First-principles data

Within HSE06 (partly with r2SCAN force constants) + T-matrix and Boltzmann transport, the point defect Co_i in c-BAs (defect conc. 1E20/cm3, q = +1, 2 unpaired e⁻, excl. free-carrier scattering) (remark: the same calculation in r2SCAN missed its lab check on dopants that give free carriers; leaves out scattering by the defect's spin or reorientation; from a small supercell, whose images affect the defect strongly) is found to have an average rate of phonon scattering by defects at 1.5 THz of 0.22 ns⁻¹, an average rate of phonon scattering by defects at 2 THz of 0.79 ns⁻¹, an average rate of phonon scattering by defects at 3 THz of 6.2 ns⁻¹, an average rate of phonon scattering by defects at 4 THz of 45 ns⁻¹, an average rate of phonon scattering by defects at 6 THz of 88 ns⁻¹ and an average rate of phonon scattering by defects at 8 THz of 60 ns⁻¹. Within PBEsol (partly with r2SCAN force constants) + T-matrix and Boltzmann transport, interstitial P in 3C-SiC in F-43m (charge +1, no free-carrier scattering, 1e20 defects/cm³) (remark: the same calculation in r2SCAN missed its lab check on dopants that give free carriers; the defect's scattering is probably a little low; from a small supercell, whose images affect the defect strongly) is found to have an average rate of phonon scattering by defects at 2 THz of 0.88 ns⁻¹, an average rate of phonon scattering by defects at 3 THz of 6.6 ns⁻¹, an average rate of phonon scattering by defects at 4 THz of 46 ns⁻¹, an average rate of phonon scattering by defects at 6 THz of 330 ns⁻¹, an average rate of phonon scattering by defects at 8 THz of 210 ns⁻¹ and an average rate of phonon scattering by defects at 12 THz of 140 ns⁻¹. Within r2SCAN + T-matrix and Boltzmann transport, the point defect Cd_Ga in β-Ga2O3 (1×10²⁰ defects per cm³ on octahedral gallium sites, each of charge -1, ignoring scattering by free electrons and holes) (remark: this method missed its lab check on dopants that give free carriers; the defect's scattering is probably a little low) is found to have an average rate of phonon scattering by defects at 1.5 THz of 2.1 ns⁻¹, an average rate of phonon scattering by defects at 2 THz of 18 ns⁻¹, an average rate of phonon scattering by defects at 3 THz of 70 ns⁻¹, an average rate of phonon scattering by defects at 4 THz of 74 ns⁻¹ and an average rate of phonon scattering by defects at 6 THz of 63 ns⁻¹. The point defect S_Sb in zinc-blende AlSb (net charge +1 per defect, number density 1 x 10^20/cm^3, scattering by free charge carriers excluded) was studied in r2SCAN + T-matrix and Boltzmann transport (remark: this method missed its lab check on dopants that give free carriers; the defect's scattering is probably a little low), where its average rate of phonon scattering by defects at 0.5 THz equals 0.037 ns⁻¹, its average rate of phonon scattering by defects at 1 THz equals 0.63 ns⁻¹, its average rate of phonon scattering by defects at 1.5 THz equals 5.0 ns⁻¹, its average rate of phonon scattering by defects at 2 THz equals 26 ns⁻¹ and its average rate of phonon scattering by defects at 3 THz equals 82 ns⁻¹. The point defect Na_i in wurtzite ZnO in No. 186 (net charge +1 per defect, number density 1 x 10^20/cm^3, scattering by free charge carriers excluded) was studied in HSE06 (partly with r2SCAN force constants) + T-matrix and Boltzmann transport (remark: the same calculation in r2SCAN missed its lab check on dopants that give free carriers; the defect's scattering is probably a little low), where its average rate of phonon scattering by defects at 1.5 THz equals 2.0 ns⁻¹, its average rate of phonon scattering by defects at 2 THz equals 7.3 ns⁻¹, its average rate of phonon scattering by defects at 3 THz equals 59 ns⁻¹ and its average rate of phonon scattering by defects at 4 THz equals 82 ns⁻¹. Within r2SCAN + T-matrix and Boltzmann transport, the point defect Fe_i in cubic MgO in No. 225 (defect conc. 1E20/cm3, q = +3, 5 unpaired e⁻, excl. free-carrier scattering) (remark: this method missed its lab check on dopants that give free carriers; the defect's scattering is probably a little low; leaves out scattering by the defect's spin or reorientation) is found to have an average rate of phonon scattering by defects at 2 THz of 370 ns⁻¹, an average rate of phonon scattering by defects at 3 THz of 1100 ns⁻¹, an average rate of phonon scattering by defects at 4 THz of 390 ns⁻¹, an average rate of phonon scattering by defects at 6 THz of 330 ns⁻¹, an average rate of phonon scattering by defects at 8 THz of 250 ns⁻¹ and an average rate of phonon scattering by defects at 12 THz of 340 ns⁻¹. The point defect F_O in monoclinic ZrO2 (threefold-coordinated O site, +1 charge state, free-carrier scattering neglected, defect concentration 1×10²⁰ cm⁻³) was studied in HSE06 (partly with r2SCAN force constants) + T-matrix and Boltzmann transport (remark: the same calculation in r2SCAN missed its lab check on dopants that give free carriers; the defect's scattering is probably a little low; the host's anharmonic force constants fit less well than usual), where its average rate of phonon scattering by defects at 1.5 THz equals 0.19 ns⁻¹, its average rate of phonon scattering by defects at 2 THz equals 0.60 ns⁻¹, its average rate of phonon scattering by defects at 3 THz equals 4.6 ns⁻¹ and its average rate of phonon scattering by defects at 4 THz equals 24 ns⁻¹. The point defect Bi_C in diamond (C) (1 × 10²⁰ cm⁻³ neutral defects, each with 1 unpaired spin) was studied in HSE06 (partly with r2SCAN force constants) + T-matrix and Boltzmann transport (remark: the same calculation in r2SCAN missed its lab check; leaves out scattering by the defect's spin or reorientation; from a small supercell, whose images affect the defect strongly), where its average rate of phonon scattering by defects at 4 THz equals 1800 ns⁻¹, its average rate of phonon scattering by defects at 6 THz equals 52 ns⁻¹, its average rate of phonon scattering by defects at 8 THz equals 46 ns⁻¹, its average rate of phonon scattering by defects at 12 THz equals 80 ns⁻¹, its average rate of phonon scattering by defects at 16 THz equals 130 ns⁻¹ and its average rate of phonon scattering by defects at 24 THz equals 130 ns⁻¹.